Simulation summary

With DFT (r2SCAN), we obtain for Ti2RuRh9 (P4/mmm) (remark: metallic, and in good metals electrons carry most of the heat) a Pugh's ductility index (B/G) of 1.73, a longitudinal sound velocity of 6.48 km s⁻¹, a transverse speed of sound of 3.71 km s⁻¹, a Debye sound velocity v$_{D}$ of 4.12 km s⁻¹, a characteristic Debye temperature Θ of 510 K and an amorphous limit of the lattice thermal conductivity of 1.3 W/(m·K).

Calculations on C$_{38}$H$_{30}$S$_{2}$ (P$\bar{1}$, no. 2) with r2SCAN+rVV10 yield a hole mass m$_{h}$ at 5 degrees from [11$\bar{1}$] of 0.81 m0, a valence-band hole effective mass at an angle of 29° to the reciprocal axis a* of 2.0 m0 and an effective mass of holes at 25° to the b-axis of 36 m0.

Calculations on KOsF$_{8}$ (P4/nmm, no. 129) with DFT (r2SCAN) yield an effective mass of holes in the c direction of 33 m0.

With r2SCAN+rVV10, we obtain for Ba$_{2}$PF (P3m1, no. 156) a bulk modulus B$_{0}$ of 30 GPa.

With DFT (r2SCAN), we obtain for Mg$_{3}$Pd$_{4}$Ga$_{2}$ (P$\bar{3}$m1, no. 164) a reflectance at 450 nm of 31 %, a reflectance at 550 nm of 56 %, a reflectance at 633 nm of 68 % and a reflectance at 650 nm of 71 %.

With r2SCAN+rVV10, we obtain for KNaTaCl6 (P-31c) a magnetization of 0.046 T.

With DFT (r2SCAN), we obtain for YNi$_{9}$Si$_{3}$ (C2/m, no. 12) a rigidity modulus of 84.7 GPa, an E of 222 GPa, a Poisson's ratio σ of 0.31, a calculated density of 7.61 g/cm³, a bulk modulus under hydrostatic loading of 195 GPa and a universal anisotropy index A^U of 0.31.

With r2SCAN+rVV10, we obtain for NH4Te2·NH3 (P1) a ⟨q$_{Bader}$⟩(N) of -1.18 e, a ⟨q$_{Bader}$⟩(H) of 0.44 e and a ⟨q$_{Bader}$⟩(Te) of -0.34 e.

Calculations on LiBa$_{3}$IrO$_{6}$ (C2/c, no. 15) with r2SCAN shifted to the HSE06 gap yield a long-wavelength limit of the optical refractive index n$_{∞}$ of 2.24, an ε$_{∞}$ of 5.04, a refractive index at a wavelength of 589 nm of 2.22, a static electronic birefringence of 0.092, a birefringence (λ = 589 nm) of 0.677 and a direct absorption edge (α = 1 μm⁻¹) of 1.69 eV.

With r2SCAN+rVV10 shifted to the HSE06 gap, we obtain for Mg$_{3}$ZnPo$_{4}$ (P$\bar{4}$3m, no. 215) an α at 589 nm (direct transitions only) of 4.8 per μm and an ideal solar cell efficiency for a 0.5 μm thick absorber with direct absorption only of 30.4 %.

Calculations on Sr3AcFe2O8 (Amm2) with hybrid DFT (HSE06) yield a calculated min. direct gap of 0.96 eV and a calculated electronic band gap E$_{g}$ with SOC included of 0.93 eV.

Calculations on CaBi$_{2}$O$_{4}$ (Cm, no. 8) with DFT (r2SCAN) yield a splitting of the top two valence bands of 0.25 eV.

Calculations on the 193Ir Mössbauer spectrum of Y2Ir3PtAl4 (P-4m2) with DFT (r2SCAN) yield a ⟨δ⟩ relative to Ir metal of 1.24 mm/s.

With DFT (r2SCAN), we obtain for ScAlB$_{4}$ (Cmmm, no. 65) a size of the Al NMR quadrupolar coupling C$_{Q}$ of 1.14 MHz and an Al NQR frequency ν$_{NQR}$ (highest line) of 0.341 MHz.

Calculations on IrSF (P3m1, no. 156) with r2SCAN+rVV10 yield a splitting of the top two valence bands of 2.04 eV.

With r2SCAN+rVV10, we obtain for Y4AgTe2Se (P2/m) a C11 of 106 GPa, a C12 of 36.9 GPa, a C13 of 54.7 GPa, a C22 of 112 GPa, a C23 of 55.6 GPa and a C33 of 91.9 GPa.